First-principles data

Q: What does ωB97X-D3(BJ) give for gaseous Si(NCO)4 (name: tetrakis(isocyanato)silane)?
A: The Si–N distance (center to ligand) is 1.685 Å, the min ∠N-Si-N is 108 degrees and the largest N–Si–N bond angle is 110 degrees.

Q: What does B3LYP-D4/C-PCM give for the second intermediate in the aqueous cleavage of the Si-N bond of Si(NH2)3-NHSi(OH)3 (a cluster model of silicon nitride) by water (3 further explicit waters, in pure water, associative path; at this point: adduct)?
A: The internuclear distance of the scissile Si–N bond to the leaving group is 2.012 Å, the new-bond length d(Si–O) is 1.669 Å and the angle subtended at the central atom by the added group and the leaving group is 92 degrees.

Task: estimate the B3LYP-D4/C-PCM result for the sixth intermediate in the aqueous cleavage of the Si-N bond of Si(NH2)2F-N(SiH3)2 (a cluster model of silicon nitride) by water (helped by H3PO4) (3 further explicit waters, etchant at 1 mol/L, associative path; at this point: adduct).
Answer: internuclear distance of the scissile Si–N bond to the leaving group 1.994 Å

Q: What does B3LYP-D4/C-PCM give for the second transition state in the aqueous cleavage of the Si-N bond of Si(NH2)3-NH2 (a cluster model of silicon nitride) by NH2OH (by its O) (3 further explicit waters, etchant at 1 mol/L, associative path; at this point: Si-N breaks)?
A: The internuclear distance of the scissile Si–N bond to the leaving group is 3.111 Å and the imaginary frequency magnitude is 52 cm-1.

Task: estimate the B3LYP-D4/C-PCM result for the third transition state for Si–N bond cleavage by aqueous H$_{3}$PO$_{4}$ in the silicon nitride cluster model SiF$_{3}$-N(SiH$_{3}$)$_{2}$ (3 further explicit waters, etchant at 1 mol/L, associative path; at this point: Si-N breaks).
Answer: internuclear distance of the scissile Si–N bond to the leaving group 2.581 Å and imaginary frequency magnitude 91 cm-1

Q: What does B3LYP-D4/C-PCM give for the second transition state in the aqueous cleavage of the Si-N bond of Si(NH2)2(OH)-NHSiH3 (a cluster model of silicon nitride) by H2PO4⁻ (3 further explicit waters, etchant at 1 mol/L, associative path; at this point: H transfer)?
A: The internuclear distance of the scissile Si–N bond to the leaving group is 1.872 Å and the imaginary frequency magnitude is 874 cm-1.

Task: estimate the B3LYP-D4/C-PCM result for the second intermediate species in Si–N bond rupture via NH$_{3}$ attack on Si(NH$_{2}$)$_{2}$F-NHSiH$_{3}$ (a molecular model of silicon nitride) in water (3 further explicit waters, etchant at 1 mol/L, associative path; at this point: adduct).
Answer: internuclear distance of the scissile Si–N bond to the leaving group 1.741 Å, new-bond length d(Si–O) 1.663 Å and angle subtended at the central atom by the added group and the leaving group 120 degrees

Task: estimate the B3LYP-D4/C-PCM result for the intermediate in the aqueous cleavage of the Si-N bond of Si(SiH3)(NH2)2-NHSiH3 (a cluster model of silicon-rich nitride) by OH⁻ (3 further explicit waters, etchant at 1 mol/L, associative path; at this point: adduct).
Answer: internuclear distance of the scissile Si–N bond to the leaving group 1.774 Å, new-bond length d(Si–O) 1.812 Å and angle subtended at the central atom by the added group and the leaving group 90 degrees

Task: estimate the B3LYP-D4/C-PCM result for the intermediate in the aqueous cleavage of the Si-N bond of Si(OPO(OH)2)(OH)2-NHSiH3 (a cluster model of nitride in phosphoric acid) by OH⁻ (3 further explicit waters, etchant at 1 mol/L, associative path; at this point: adduct).
Answer: internuclear distance of the scissile Si–N bond to the leaving group 2.019 Å

Q: What does B3LYP-D4/C-PCM give for the first intermediate in the aqueous cleavage of the Si-N bond of Si(NH2)2F-NHSiH3 (a cluster model of silicon nitride) by NH2OH (by its O) (3 further explicit waters, etchant at 1 mol/L, associative path; at this point: adduct)?
A: The internuclear distance of the scissile Si–N bond to the leaving group is 1.736 Å, the new-bond length d(Si–O) is 1.947 Å and the angle subtended at the central atom by the added group and the leaving group is 90 degrees.

Q: What does B3LYP-D4/C-PCM give for the transition state of the first step in aqueous-phase Si-N cleavage of the SiCN model compound Si(CH$_{3}$)(OH)$_{2}$-NHSiH$_{3}$ by H2O (3 further explicit waters, in pure water, associative path; at this point: Si-O forms and H transfer)?
A: The internuclear distance of the scissile Si–N bond to the leaving group is 1.999 Å, the imaginary frequency magnitude is 782 cm-1, the d(Si–O) of the forming bond is 2.047 Å and the ∠(forming bond, bond to LG) is 173 degrees.

Task: estimate the B3LYP-D4/C-PCM result for the third intermediate in the aqueous cleavage of the Si-N bond of Si(NH2)2F-NHSiH3 (a cluster model of silicon nitride) by H2O2 (keeping its O-O bond) (3 further explicit waters, etchant at 1 mol/L, associative path; at this point: adduct).
Answer: internuclear distance of the scissile Si–N bond to the leaving group 1.744 Å, new-bond length d(Si–O) 1.687 Å and angle subtended at the central atom by the added group and the leaving group 118 degrees